harmonic transition-state theory on RPBE//rev-vdW-DF2 predicts that the reaction CH3CH2I* → CH3CHI* + H* on Ir(111) precovered with 4.8 I per nm² (1.03 nm² cell) has a log10 of the reaction probability per collision from the gas (300 °C, if the layer doesn't block it) of -21.6.
harmonic transition-state theory on r²SCAN+rVV10//rev-vdW-DF2 predicts that the elementary step (CH3)2NNH2* → CH3N(CH2)NH2* + H* on EtCp-covered Mo(110) (2.3 EtCp nm⁻²) (surface cell area 1.75 nm²) (remark: the same calculation in rev-vdW-DF2 missed its lab check on clean surfaces' barriers; any barrier to entering the layer is left out; may be too fast, as any rise to the separated fragments isn't counted) has a log10 of the reaction probability per collision from the gas (300 °C, if the layer doesn't block it) of -2.0.
harmonic transition-state theory on optB88-vdW//rev-vdW-DF2 predicts that the reaction SiH3N(CH3)2* → SiH2N(CH3)2* + H* on Co/Si-terminated CoSi(100) precovered with 4.3 PF3 per nm² (1.17 nm² cell) (remark: the same calculation in rev-vdW-DF2 missed its lab check on clean surfaces' barriers; may be too fast, as any rise to the separated fragments isn't counted) has a log10 of the reaction probability per collision from the gas (300 °C, if the layer doesn't block it) of 0.0.
harmonic transition-state theory on rev-vdW-DF2 predicts that the reaction Rh(EtCp)(cod)* → Rh(cyclo[C(CHCH3)CHCHCHCH])(cod)* + H* on Rh(111) precovered with 5.7 NH per nm² (1.57 nm² cell, cod: 1,5-cyclooctadiene) (remark: this method missed its lab check on clean surfaces' barriers; any barrier to entering the layer is left out; may be too fast, as any rise to the separated fragments isn't counted) has a log10 of the reaction probability per collision from the gas (300 °C, if the layer doesn't block it) of -5.7.